First-principles data

Compound	Symmetry	Case	Theory	Remark	Result	expt.
monoclinic In₃Ga₂AlP₆	Pm, #6	-	GGA-PBE	-	density 4.102 g/cc; average nearest-neighbour interatomic distance 2.445 Å; unit-cell parameter a 7.030 Å; length of lattice vector b 4.044 Å; lattice constant c 9.921 Å; ∠(a, c) of the conventional cell 90.35 deg	-
monoclinic Rb₄PdPtC₄	C2/m, #12	(010) surface, 10.7 Å thick	GGA-PBEsol	-	calculated bandgap energy 1.05 eV	-
orthorhombic Zr₃TiGe₄Si₄	C222, #21	-	DFT-LDA	doubtful: it includes the strain energy of another functional's geometry	ΔE_mix vs. F222 TiGeSi and F222 ZrGeSi 15.30 meV atom⁻¹	-
tetragonal ordered Al₀.₅In₀.₅N	P4̄m2, #115	-	GW (G₀W₀@PBE)	-	calculated bandgap energy 1.96 eV	Al0.5In0.5N (alloy, wurtzite, P63mc): optical gap 2.56 eV (film, sputtered on sapphire, degenerate n-type 10^20-10^21 cm-3, Burstein-Moss shifted)
zinc-blende SiGe	F-43m	(110) surface, 21.8 Å film, hydrogen-capped	r²SCAN	-	calculated bandgap energy 1.02 eV	Si0.5Ge0.5 (alloy, amorphous): optical gap 1.45 eV (film, hydrogenated a-Si,Ge:H, about 50 at.% Ge, glow discharge, Tauc plot)
SnGeBi₂Sb₂Se₈	-	two-dimensional crystal	DFT-LDA	doubtful	work function φ 5.58 eV	-
orthorhombic MnCoNi₂	Pmmm, #47	(110) surface, 8.3 Å thick	PW91	-	net spin moment 1.65 Bohr magnetons per atom	-
rhombohedral Bi	R3̄m, #166	neutral H in an interstitial position, cell size N_atoms = 32	DFT-LDA	-	DOS near EF (about ±0.4 eV) 0.258 states/eV per atom	-
hexagonal TaPbS₂	P6₃/mmc, #194	(112̄0) surface, 8.2 Å thick	GGA-PBE	doubtful: it includes the strain energy of another functional's geometry	γ_surf 1.09 J/m²	-
Hf4Se3S5	-	sheet	GGA-PBE	doubtful: it includes the strain energy of another functional's geometry	mixing energy relative to isostructural HfSe₂ and HfS₂ sheets 1.087 meV atom⁻¹	-
monoclinic InGaS₃	C2/m, #12	-	PET-OMAD-S (machine-learned potential)	-	enthalpy of formation -0.63 eV atom⁻¹	-
rutile MgF₂	P4₂/mnm, #136	-	r2SCAN+D3(BJ)	doubtful: it includes the strain energy of another functional's geometry	enthalpy of formation -3.90 eV atom⁻¹	formation enthalpy -263.5 kcal/mol (single crystal, 298 K)